First-principles data

r²SCAN+rVV10 run on CsGaSi9Te2Ti4Zr2 [P-4m2] finished: G-modulus = 75 GPa, Young's modulus E = 178 GPa
r²SCAN run on Bi2CdIr9Sn8 [P-3m1] finished: theoretical density = 12.89 g cm⁻³, signed distance to the hull of all other phases (positive above) = 59 meV/atom, E_coh = 4.95 eV atom⁻¹, total DOS at the Fermi energy = 0.41 per eV per atom
r²SCAN+rVV10 run on BiFO2Zn [P4mm], (1 0 2) facet finished: surface formation energy = 0.9 J/m2
PBEsol run on LaNb3O9 [Pmma] finished: net spin moment = 0.0 μB/atom
r²SCAN run on O6Si2Ti [C2] finished: net spin moment = 0.0 μB/atom
PBEsol run on NbSi2Ta3 [Cmmm], (1 0 0) facet finished: work function = 4.5 eV
r²SCAN+rVV10 run on In5Te [P-3m1], (01-12) facet finished: surface formation energy = 0.4 J/m2
r²SCAN+rVV10 run on Cd15SnTe16 [I-43m] finished: net spin moment = 0.0 μB/atom